Simulation summary

DFT-HSE06 predicts that a (100)-oriented surface of GaAg2BS4 [I-4] (film 8.2 angstroms in thickness) has an E_vac − E_VBM of 6.41 eV.

HISS gives a (100)-oriented surface of CuRbCl3 [I4/mmm] (film 13.6 angstroms in thickness) an E_vac − E_VBM of 7.04 eV.

DFT-HSE06 predicts that a (100)-oriented surface of zircon-type VGdO4 (film 10.8 angstroms in thickness) has an E_vac − E_VBM of 8.28 eV.

rev-vdW-DF2 predicts that a (0001)-oriented surface of Pb2HgSr4 [R-3m] (film 9.2 angstroms in thickness) has an E_vac − E_VBM of 2.65 eV.

DFT-r2SCAN predicts that a (10-10)-oriented surface of MgBa2F6 [P-3m1] (film 5.0 angstroms in thickness) has an E_vac − E_VBM of 5.73 eV.

DFT-HSE06 predicts that a (100)-oriented surface of MnCd4S4Se [I-4] (film 18.3 angstroms in thickness) has an E_vac − E_VBM of 6.14 eV.

r2SCAN+D3(BJ) predicts that a sheet of SnVS4 [Pmn2_1] (2-layer-thick film) (remark: doubtful: the cells may differ in a second way, such as a distortion that only some of them made, so their differences needn't come from the stated change) has an E_vac − E_VBM of 6.36 eV.

DFT-r2SCAN gives P_{Se} (site 2 of 2) in a sheet of Mo2SSe2Te (1 of 12 replaced) (remark: doubtful) an E_vac − E_VBM of 4.98 eV.

r2SCAN-L gives a sheet of ZrSnS2Se2 [C2/m] (3 layers) an E_vac − E_VBM of 6.31 eV.

DFT-r2SCAN gives a (11-20)-oriented surface of PbS [P6_3/mmc] (film 4.1 angstroms in thickness) an E_vac − E_VBM of 5.02 eV. As measured, PbS (Fm-3m) has an ionisation energy of 5 eV (photoemission threshold).

DFT-PBEsol predicts that the (100) surface of In2Ga3As2Sb3 [Imm2] (8.6 Å film) has an E_vac − E_VBM of 4.55 eV.

DFT-PBEsol predicts that a (100)-oriented surface of SnSi3 [Pmmn] (8.1 Å thick hydrogen-passivated film) has an E_vac − E_VBM of 4.72 eV.